compound, symmetry, case, functional, remark, result
Si(100)-(2×1) with H-Si-Si-H dimers versus OH-terminated amorphous SiO2 (4.1 groups/nm²), -, "initial uptake of (cyclopentadienyl)trimethoxohafnium with no inhibitor, precursor partial pressure 10 Pa", transition-state theory on HSE06-D3(BJ)//r²SCAN+rVV10 (no better than guessing on published processes), "r2SCAN+rVV10 missed its lab check on sticking probabilities; first steps on ideal surfaces, not a film's selectivity; one patch of a glass that a learned potential made; the limits are for a further step that takes 1 s or no time; the slab has a lower form; this approach missed its lab check on selectivity", lower limit of log10 of the uptake rate on H-terminated Si over that on SiO2 (150 °C) -13.5; lower limit of log10 of the uptake rate on H-terminated Si over that on SiO2 (250 °C) -12.5; lower limit of log10 of the uptake rate on H-terminated Si over that on SiO2 (350 °C) -11.3; upper limit of log10 of the uptake rate on H-terminated Si over that on SiO2 (150 °C) -9.2; upper limit of log10 of the uptake rate on H-terminated Si over that on SiO2 (250 °C) -9.0; upper limit of log10 of the uptake rate on H-terminated Si over that on SiO2 (350 °C) -8.4
"bare Cu(111) versus methylated amorphous SiO2 (a model of SiOCH), with 2.8 Si-CH3 and 1.4 OH per nm²", -, "initial uptake of bis(ethylcyclopentadienyl)ruthenium after the inhibitor (tert-butyl)(dimethylamino)dimethylsilane (100 Pa; a layer with a one-molecule gap in each cell wherever it stays, which leaves SiOCH with none), precursor at 10 Pa", transition-state theory on r²SCAN+rVV10 (no better than guessing on published processes), "this method missed its lab check on sticking probabilities; first steps on ideal surfaces, not a film's selectivity; one patch of a glass that a learned potential made; the limits are for a further step that takes 1 s or no time; the slab may have a lower form; this approach missed its lab check on selectivity; uptake on Cu(111) may be too high; uptake on SiOCH may be too high", lower limit of log10 of the uptake rate on Cu(111) over that on SiOCH (150 °C) 16.4; upper limit of log10 of the uptake rate on Cu(111) over that on SiOCH (150 °C) 22.8
an extra Ga atom in amorphous AlN, -, "charge +1, Fermi level at mid-gap, mean over cells' lowest sites", PBEsol on r²SCAN geometries, not checked against measurements; a learned potential made the glass, solution energy (against bulk Ga) 0.86 eV; solution energy (against a free Ga atom) -2.20 eV
AlN, P63mc, "wurtzite structure, in shear on (11-20) along [0001], other stresses relaxed", r2SCAN, -, distance between the Al-N neighbours that the load stretches most (at 17.5% shear strain) 1.943 Å; distance between the Al-N neighbours that the load stretches most (at 21% shear strain) 1.959 Å; distance between the Al-N neighbours that the load stretches most (at 24.5% shear strain) 1.977 Å
elementary step *SiH4 → *SiH3 + *H on Si-terminated C54-TiSi2(111) in the presence of 3.7 preadsorbed N(CH3)2 per nm², -, lateral cell area: 1.36 nm², RPBE//rev-vdW-DF2, not checked against measurements; an adsorbed state may be short-lived; it may split as it lands, reaction energy (each species adsorbed separately) 0.26 eV
clean Ir(111), -, "Al atom (bonded to 2 Cl and C, and to 3 Ir of the surface) of intact adsorbed AlMeCl2, adsorption density 0.98 nm⁻²", PBEsol ΔSCF on r²SCAN+rVV10 geometries, "its lab check passed, but had no case like this; its calibration, in a metal, may not carry over", "core-level Al 2p3/2 binding energy (from the Fermi level, calibrated to one measured line) 73.41 eV"
pristine NiAl (110) facet, -, "surface Ni atom (bonded to 6 Al and 4 Ni, and to Br of the adsorbate; 0.1 Å below the adsorbate-free surface's top heavy atom; one of 4 alike) beside reacted Br2 (split into 2 × Br (on Al and Ni)), adsorption density 1.08 nm⁻²", r²SCAN+rVV10, other products may be lower, shortest bond length Ni-Al 2.41 Å; longest bond length Ni-Al 2.55 Å; shortest bond length Ni-Ni 2.79 Å; longest bond length Ni-Ni 2.88 Å; bond length Ni-Br (to the adsorbate) 2.57 Å
amorphous form of InGaZnO4, -, "O atom (bonded to 2 Ga and 1 Zn; 3.92 Å from the defect) at an O vacancy (charge +2; the missing O was bonded to 2 In and 1 Ga; nearest metals In at 2.3 Å, Ga at 2.9 Å, In at 3.0 Å, Ga at 3.7 Å and Ga at 3.8 Å)", HSE06 on r²SCAN geometries, such values missed their lab check; a learned potential made the glass, quadrupole coupling C_Q of ¹⁷O 5.74 MHz
"amorphous WO3 with an OH density of 4.1 nm⁻², as a model of native W oxide", -, "reaction O-H* + Si(nPr)(OMe)3 → O-Si(nPr)(OMe)2* + MeOH (Si(nPr)(OMe)3 = trimethoxy(propyl)silane), cell footprint 1.46 nm², gas pressure set to 10 Pa", transition-state theory on ωB97M-V//r²SCAN+rVV10, r2SCAN+rVV10 missed its lab check on sticking probabilities; a higher saddle may lie on the way; an upper limit; no saddle was found; one patch of a glass that a learned potential made, "log10 of the net rate per site in s⁻¹, ignoring competing reactions (150 °C) 4.3; log10 of the net rate per site in s⁻¹, ignoring competing reactions (250 °C) 4.3; log10 of the net rate per site in s⁻¹, ignoring competing reactions (350 °C) 4.2; log10 of the net rate per site in s⁻¹, ignoring competing reactions (450 °C) 4.2"
gaseous MoCp2(OMe)2, -, name: bis(cyclopentadienyl)dimethoxomolybdenum, binary-encounter-Bethe (BEB) theory on Hartree-Fock orbitals with an ωB97M-V threshold, not checked against measurements; Hartree-Fock's electronic state may differ from DFT's, total electron-impact ionization cross section at 8 eV 0.430 Å²; total electron-impact ionization cross section at 10 eV 1.30 Å²; total electron-impact ionization cross section at 12 eV 3.02 Å²; total electron-impact ionization cross section at 15 eV 6.11 Å²; total electron-impact ionization cross section at 20 eV 13.1 Å²; total electron-impact ionization cross section at 30 eV 23.9 Å²
bare Mo(110), -, "tricarbonyl(trimethylenemethane)ruthenium adsorbed on a full inhibitor layer of butanethiol (bound by BuSH → C4H9S* + ½ H2; 5.9 per nm²), less one molecule per cell,, 1.54 nm² cell", optB88-vdW//r²SCAN+rVV10, not checked against measurements, molecular adsorption energy (negative if bound) -0.56 eV
gaseous ScBr3, -, 10 Pa in 100 Pa of N2, ωB97M-V//PBE0-D3(BJ), not checked against measurements, log10 of the equilibrium fraction of formula units that are monomers (100 °C) -6.8; log10 of the equilibrium fraction of formula units that are monomers (200 °C) -3.9; log10 of the equilibrium fraction of formula units that are monomers (300 °C) -2.1; log10 of the equilibrium fraction of formula units that are monomers (400 °C) -0.8
an isolated pair of neutral Sb and Xe atoms, -, "lowest electronic state found, spin-unrestricted", scalar-relativistic Hartree-Fock, unlike r2SCAN's, net number of unpaired spins (0.6 Å apart) 1; net number of unpaired spins (0.7 Å apart) 3
splitting of surface-bound NbH into adsorbed niobium and hydrogen atoms on Si-terminated NbSi2(10-12), -, -, r²SCAN+rVV10//rev-vdW-DF2, the same calculation in rev-vdW-DF2 missed its lab check; the surface itself rearranges, activation barrier from the adsorbed reactant 0.40 eV
reaction of adsorbed MoCl5 with adsorbed Si to form adsorbed MoCl4 and adsorbed SiCl on the Si-terminated (110) facet of Mo3Si, -, -, rev-vdW-DF2, this method puts whole depositions too far uphill, reaction energy (each species adsorbed separately) -0.29 eV
rock salt Al0.83Sc0.17N with Y on 2.08% of the cation sites, -, "stress-free, one quasi-random Al39Sc8YN48 cell", LDA, not checked against measurements, lattice constant a 4.121 Å
AlBr2I adsorbed on Al-terminated Al3Ti(110), -, -, rev-vdW-DF2, -, shortest bond from adsorbate Al to surface Ti 2.71 Å; shortest bond from adsorbate Al to surface Al 2.95 Å; shortest bond from adsorbate Br to surface Al 2.53 Å; Al-Br bond length within the adsorbate 2.56 Å; Al-I bond length within the adsorbate 2.61 Å
bare Cu(111), -, "band of the skeletal bend at NH bonded to C and two Cu (mixed with the bend of NH bonded to C and two Cu; one mode per cell) at the reacting site after the step aniline → NHPh* + H* (aniline dissociates at a bond to H), 0.9 nm² cell", PBEsol, such values missed their lab check in r2SCAN+rVV10; the product may have lower forms, harmonic wavenumber 462 cm-1
gaseous AsHF2⁺, -, "doublet, cation of: difluoroarsine", ωB97X-D3(BJ), -, harmonic wavenumber (mode 1 of 6 in ascending order) 270 cm-1; harmonic wavenumber (mode 2 of 6 in ascending order) 662 cm-1; harmonic wavenumber (mode 3 of 6 in ascending order) 688 cm-1; harmonic wavenumber (mode 4 of 6 in ascending order) 827 cm-1; harmonic wavenumber (mode 5 of 6 in ascending order) 840 cm-1; harmonic wavenumber (mode 6 of 6 in ascending order) 2054 cm-1
the gas-phase dissociative electron attachment e⁻ + Ru(NH2)2 → Ru(NH2) + NH2⁻, -, -, CCSD(T)//ωB97X-D3(BJ), not checked against measurements; a ground state's spin is unsure, thermochemical threshold energy at 0 K 2.51 eV
ion-pair dissociation of gaseous CuCl into Cu⁺ and Cl⁻ by electron impact, -, -, r²SCAN-D4//ωB97X-D3(BJ), not checked against measurements, thermochemical threshold energy at 0 K 8.47 eV
a-HfO2 (6.7 OH/nm²), -, "reaction O-H* + HfCp(NMe2)3 → O-Hf(C5H5)(NMe2)2* + HNMe2 (HfCp(NMe2)3 = (cyclopentadienyl)tris(dimethylamido)hafnium) at a full inhibitor layer of butanethiol (bound by BuSH + OH* → C4H9S* + H2O; 3.3 per nm²), less one molecule per cell,, cell footprint 1.19 nm², gas pressure set to 10 Pa", transition-state theory on rev-vdW-DF2//r²SCAN+rVV10, not checked against measurements; an unconfirmed saddle; one patch of a glass that a learned potential made; the separated products may be too high; with estimated vibrations, "log10 of the net rate per site in s⁻¹, ignoring competing reactions (150 °C) 0.9; log10 of the net rate per site in s⁻¹, ignoring competing reactions (250 °C) -0.7; log10 of the net rate per site in s⁻¹, ignoring competing reactions (350 °C) -1.8"
"amorphous multicomponent oxide with In, Ga and Zn cations in a mole ratio of 1:3:6", -, "O atom (bonded to 2 Ga and 2 Zn; 3.30 Å from the defect) at an O vacancy (charge 0; the missing O was bonded to 1 Ga and 2 Zn; nearest metals Zn at 1.6 Å, Ga at 1.6 Å, Zn at 2.2 Å, Zn at 2.6 Å and Ga at 3.3 Å)", r2SCAN, not checked against measurements; a learned potential made the glass; with the core hole its sign may differ, initial-state O 1s binding-energy shift (relative to its element's mean in the defect-free film) 0.17 eV; initial-state O 1s binding-energy shift (relative to the same atom without the defect) 0.00 eV
Si36F8O68 model of FSG (SiOF) containing 7 atom % F, -, "reaction Si-O + H2 → Si-H + H-O of one molecule with one Si-O bond, at a typical Si–O–Si linkage of 150°, breaking bond 1.62 Å, target Si bonded to 4 O, leaving O to 2 Si", rev-vdW-DF2 on r²SCAN+rVV10 geometries, "barely checked against measurements; the glass is a bond-switching model; probably about 0.2 eV too low, to judge by coupled cluster on molecules", transition-state energy (relative to the free gas and the empty glass) 2.59 eV; activation barrier (from the molecule's lowest state beside the bond) 2.73 eV